First-principles data

SrYAuSe2S (Pm); DFT-r2SCAN; electron effective mass: 0.37 electron masses
AgGaP₂S₆ (C2); r²SCAN+D3(BJ); electron effective mass: 0.38 electron masses